{"compound": "silicon at the Σ5 [001](210) symmetrical tilt grain boundary in fcc iridium", "system": "1.21 at/nm² of solute", "method": "PBEsol", "remark": "the same calculation in r2SCAN missed its lab check", "segregation energy at the most favorable segregation site, referenced to the lowest-energy bulk Ir site (negative means segregation is favorable) [eV]": -1.28}